First-principles data

Formula & Symmetry & Method & Bulk modulus B$_{0}$ [GPa] \\
\hline
ScRuCo$_{2}$C & No. 123 & PET-OMat-S (machine-learned potential) & 205 \\